## Σ25(534) STGB (rotation axis [11-2]) in face-centered cubic Al
r²SCAN results
largest cavity radius, center to nearest nucleus: 2.32 angstrom

## Σ3 asymmetric tilt GB in fcc Cu, (77-5) plane of one grain facing (-1 -1 11) of the other, tilt axis [1-10]
r²SCAN results
remark: may depend on the cell's size
largest cavity radius, center to nearest nucleus: 1.92 angstrom